Computed values

Task: estimate the rev-vdW-DF2 result for Al(N(CH3)2)3 adsorbed on Al-terminated θ-CuAl2(001) precovered with 2.2 hfac per nm² (1.83 nm² cell, hfac: hexafluoroacetylacetonate) (remark: the surface itself rearranges; the layer rearranges into a higher form than its reference, and a lower one may exist; the layer has a lower arrangement that the search missed; the search may have missed a lower arrangement of the layer).
Answer: minimum adsorbate–surface N–Al distance 2.05 Å, longest Al-N bond length in the adsorbate 1.98 Å and longest C-N bond length in the adsorbate 1.50 Å

Task: estimate the rev-vdW-DF2 result for CH3C(CH3)N adsorbed on Al/Cu-terminated η2-CuAl(001) (axes b < c < a).
Answer: minimum adsorbate–surface N–Al distance 2.00 Å, intra-adsorbate C–C bond length 1.50 Å and internal C-N bond length of the adsorbate 1.29 Å